First-principles data

formula	symmetry	system	expt.	functional	remark	result
zinc zirconium fluoride (ZnZrF₆)	R3̄	+0.8% uniaxial strain parallel to [0001]	-	ωB97X	-	computed smallest direct gap 14.20 eV
Ti₂LaSi₂C	P4/mmm	-	-	PET-OMAD-S (machine-learned potential)	-	bulk modulus 122 GPa
NaO₂Cl	Cmcm	-	-	AK13	-	hole mass (harmonic mean over directions) 3.429 m_e
tungsten titanium molybdenum silicide (W₂TiMoSi₄)	Pm	-	-	PBEsol	without LO-TO splitting	highest zone-center phonon 460 cm-1
ordered Rb₀.₅Li₀.₅TaO₃	Pmm2	-	-	PBEsol	-	formation energy -2.7 eV/atom
calcium palladium oxide (CaPdO₃)	Cmcm	-	-	PBEsol	-	bulk modulus 158 GPa
ZrTiGe	I4/mmm	-	-	PBEsol	-	elastic constant C33 285.3 GPa; elastic constant C44 85.72 GPa; Poisson's ratio (Hill average) 0.288
BaCdPt₂Ga intermetallic	I4̄m2	-	-	r2SCAN	-	density 10.43 g/cm³; mean distance to the nearest neighbour 2.832 Å; lattice constant a 4.439 Å; lattice constant c 11.47 Å; mean distance from the Ga site to its 8 nearest neighbours 2.912 Å
lutetium niobium nitride (Lu₃NbN₄)	Cmmm	-	-	SevenNet-0 (machine-learned potential)	without LO-TO splitting	highest zone-center phonon 558 cm-1
manganese zirconium oxide (MnZrO₃)	R3̄	-	-	r2SCAN	-	magnetic moment 0.0 μB/atom
2H-NbS₂	-	biaxial ε_∥ = +2.4%, (0001) plane	unstrained NbS2 (hexagonal, P63/mmc): density 4.41 g/cm³; unstrained NbS2 (hexagonal, two-layer, P63/mmc): a = 3.31, c = 11.89 Å	r²SCAN+D3(BJ)	-	lattice constant a 3.413 Å; lattice constant c 11.80 Å; density 4.379 g/cm³; mean distance to the nearest neighbour 2.492 Å; shortest distance from Nb to its first shell of neighbours 2.492 Å; longest distance from Nb to its first shell of neighbours 2.492 Å
CaZrN2	R-3m	at 12 GPa	-	HSE06	-	computed band gap 1.3 eV
NbMoSeTe3	P3m1	-3% biaxial strain in the (0001) plane	-	rMGGAC	-	density of states within about 0.2 eV of the Fermi level 0.313 states/eV per atom; spin polarisation near the Fermi level -10.97 %; largest spin moment on one atom 0.508 μB
TiRu₂ intermetallic	Cmcm	-	-	PBEsol	doubtful	Drude plasma energy (mean over directions) 4.225 eV
BiSn₂SbSe₅	R3m	-	-	vdW-DF-cx	-	density of states within about 0.2 eV of the Fermi level 0.132 states/eV per atom
ordered In₀.₂₅Al₀.₇₅P₀.₅Sb₀.₂₅As₀.₂₅	Cm	-	-	r2SCAN	-	formation energy -0.5 eV/atom
ZnHgMg₂Cd₂S₆	Cm	-	-	HSE06	-	highest zone-centre vibration of the computed cell 371.2 cm⁻¹; energy of mixing from Cd2Hg3ZnS6 and Cd2Mg3ZnS6 in the Cm structure -1.792 meV/atom
hcp Ru	P63/mmc	-1.5% uniaxial strain along [0001]	-	LDA	-	density of states within about 0.2 eV of the Fermi level 0.750 states/eV per atom; mean Fermi velocity 6.848 10⁵ m/s; uniaxial stress, positive in tension -9.438 GPa
ordered Mg₀.₇₅Zn₀.₂₅Se₀.₂₅Te₀.₇₅	Cm	-	-	HSE06	-	volume 31 Å³/atom
magnesium nickel oxide (MgNiO₂)	I4₁/amd	biaxial ε_∥ = +1%, (001) plane	-	HSE06	not the ground state	lowest optical phonon at the zone centre (negative if imaginary) 199.0 cm⁻¹
Nb₂Mo₄IrPt intermetallic	Pmmm	-	-	r2SCAN	-	density of states within about 0.2 eV of the Fermi level 1.079 states/eV per atom
CoNi₃Cu₂Sn₂ intermetallic	Fmmm	-	-	HSE06	without LO-TO splitting	highest zone-center phonon 258 cm-1
hafnium vanadium carbide (Hf₃VC₄)	I4/mmm	-	-	PBEsol	-	computed band gap 0.0 eV
SrCuBiF	P4/nmm	-	-	LDA	-	density of states within about 0.2 eV of the Fermi level 0.200 states/eV per atom